* gas-phase ligand exchange Ti(N(CH3)2)3Cp + BH3 → TiH(N(CH3)2)2Cp + BH2N(CH3)2: PW6B95-D3(BJ)//ωB97X-D3(BJ) (remark: not checked against measurements) transition-state enthalpy at 298 K (relative to the separated reactants, singlet path, step 2 of 2) -105.2 kJ/mol
* gas-phase silylation Rh(C2H4)2(acac) + SiH4 → Rh(C2H4)2(SiH3) + Hacac, Hacac: acetylacetone (enol), acac: acetylacetonate: r2SCAN-D4//ωB97X-D3(BJ) (remark: not checked against measurements) transition-state enthalpy at 298 K (relative to the separated reactants, singlet path, step 1 of 2) 14.1 kJ/mol
* gas-phase ligand exchange Ir(C2H4)2Cp + AlCl3 → Ir(C2H4)2Cl + AlCpCl2: PW6B95-D3(BJ)//ωB97X-D3(BJ) (remark: not checked against measurements; a lower saddle may exist) transition-state enthalpy at 298 K (relative to the separated reactants, singlet path, step 1 of 2) 7.0 kJ/mol
* gas-phase ligand exchange Ir(EtCp)(cod) + Al(CH3)3 → Ir(CH3)(cod) + Al(EtCp)(CH3)2, cod: 1,5-cyclooctadiene: PBE0-D3(BJ)//ωB97X-D3(BJ) (remark: not checked against measurements) transition-state enthalpy at 298 K (relative to the separated reactants, singlet path, step 1 of 2) 90.5 kJ/mol
* the gas-phase ligand exchange VOCl3 + BH3 → VH(O)Cl2 + BH2Cl: ωB97M-V//ωB97X-D3(BJ) (remark: not checked against measurements) transition-state enthalpy at 298 K (relative to the separated reactants, singlet path, step 2 of 2) -16.3 kJ/mol
* gas-phase silylation Rh(C2H4)2Cp + SiH4 → Rh(C2H4)2(SiH3) + CpH: PBE0-D3(BJ)//ωB97X-D3(BJ) (remark: not checked against measurements; a lower saddle may exist) transition-state enthalpy at 298 K (relative to the separated reactants, singlet path, step 1 of 2) 132.4 kJ/mol
* the gas-phase ligand exchange Pt(acac)2 + SiH2Cl2 → Pt(acac)Cl + SiH2ClOC(CH3)(CHC(CH3)(O)), acac: acetylacetonate: PBE0-D3(BJ)//ωB97X-D3(BJ) (remark: not checked against measurements) transition-state enthalpy at 298 K (relative to the separated reactants, singlet path, step 2 of 2) 84.7 kJ/mol
* gas-phase addition pathway from MoOCl3 + BH3 to MoH(BH2O)Cl3: CCSD(T)//ωB97X-D3(BJ) (remark: not checked against measurements; part of the path wasn't followed, so the barrier may be higher; its basis overbinds saddles with such heavy atoms, so the barrier is probably too low) transition-state enthalpy at 298 K (relative to the separated reactants, doublet path, step 2 of 2) -8.3 kJ/mol
* the gas-phase ligand exchange MoO2F2 + AlH3 → MoH(O)2F + AlH2F: CCSD(T)//ωB97X-D3(BJ) (remark: not checked against measurements; its basis overbinds saddles with such heavy atoms, so the barrier is probably too low) transition-state enthalpy at 298 K (relative to the separated reactants, singlet path, step 2 of 2) -106.1 kJ/mol
* the gas-phase protolysis TaI5 + N2H4 → Ta(NH2NH)I4 + HI: PBE0-D3(BJ)//ωB97X-D3(BJ) (remark: the same calculation in ωB97M-V missed its lab check on activation energies) transition-state enthalpy at 298 K (relative to the separated reactants, singlet path, step 1 of 2) -51.6 kJ/mol
* the gas-phase oxidative addition MoI4 + SiH4 → MoH(SiH3)I4: CCSD(T)//ωB97X-D3(BJ) (remark: the same calculation in ωB97M-V missed its lab check on activation energies; part of the path wasn't followed, so the barrier may be higher; its basis overbinds saddles with such heavy atoms, so the barrier is probably too low) transition-state enthalpy at 298 K (relative to the separated reactants, singlet path) 136.1 kJ/mol
* oxidative addition reaction RhCl(CO)2 + H2 → RhH2Cl(CO)2 in the gas phase: r2SCAN-D4//ωB97X-D3(BJ) (remark: the same calculation in ωB97M-V missed its lab check on activation energies) transition-state enthalpy at 298 K (relative to the separated reactants, singlet path, step 2 of 2) -29.7 kJ/mol